Computed values

crystal & space group & case & theory & remark & result \\
\hline
Pt₅Ni₃Ge₇Si & Pm, No. 6 & Al substitutional on Ge (Al_Ge) (site 7 of 7), 1/21 substitution & HISS & - & electronic DOS in a window of about ±0.4 eV centered on the Fermi energy 0.198 states/eV per atom \\
L12 TaCo₃ & - & - & TM & - & electronic DOS in a window of about ±0.4 eV centered on the Fermi energy 0.884 states/eV per atom \\
BaSrCo₃O₅ & Imm2, No. 44 & - & rigid-ion Morse (force field) & doubtful: it relaxed to a cell whose proportions differ from the given one's by over 8% & Hill-averaged shear modulus GH 40.66 GPa; VRH Young's modulus 106.8 GPa; highest zone-center phonon frequency of the computed cell 599.4 cm⁻¹; formation energy referenced to the Immm phases of Sr₂Co₃O₅ and Ba₂Co₃O₅ 10.31 meV/atom; Poisson's ratio (Hill) 0.314; vL (polycrystal) 5.078 km s⁻¹ \\
Ba3Sn2O7 & I4/mmm & - & HSE & - & calculated largest Eg near the Fermi energy 3.529 eV; calculated highest occupied to lowest unoccupied eigenvalue gap 3.529 eV \\